Calculated properties

Within r2SCAN+rVV10, a (10-1) slab of phase Egg (AlSiO3(OH)) is found to have a γ_surf of 1.25 J/m².
Within r2SCAN+U, CoOF [Pmn21] is found to have a largest site-resolved magnetic moment of 2.82 Bohr magnetons and a J_s of 0.00 T.
Within r2SCAN+rVV10, the orthorhombic AgCd2GaS4 (010) surface [#31] is found to have a γ_surf of 0.52 J/m².
Within r²SCAN, X2 phase Y2SiO5 is found to have a net magnetization of 0.00 μB/atom.